formula; symmetry; case; functional; frequency ω at which the normalized cumulative κL of 100 nm grains reaches 50% [cm⁻¹]; frequency ω at which the normalized cumulative κL of 100 nm grains reaches 90% [cm⁻¹]
Co2MgS4; #227; 600 K; r2SCAN; 92; 251
Ti2Mg3O7; #36; 300 K; r2SCAN; 93; 329
Yb2KCsP2; #99; 300 K; r2SCAN+rVV10; 35; 90
NbIrBa2O6; #225; 600 K; r2SCAN; 88; 323
LaS2; #62; 600 K; r2SCAN; 61; 141
NiLaB3O7; #67; 600 K; r2SCAN+U; 180; 686
Ag2ZnSnTe3S; Cm; at 300 K; r2SCAN+rVV10; 35; 77
Pd2BaS4; #11; 600 K; r2SCAN; 47; 162
TaMnLaSrO6; #7; 600 K; r2SCAN+U; 55; 222
ErTaO4; C2/c; at 600 K; r2SCAN; 83; 416
CuSm2RbS4; #63; 300 K; r2SCAN; 53; 105
Mg2Si2As3P; #5; 600 K; r2SCAN; 69; 143